Li2PbGeSe2S2 (Fmm2)
functional: r2SCAN
theoretical smallest direct gap: 2.374 eV

Al4SbPBi2 (I-4)
functional: MACE-MPA-0 (machine-learned potential)
volume: 28.6 Å³/atom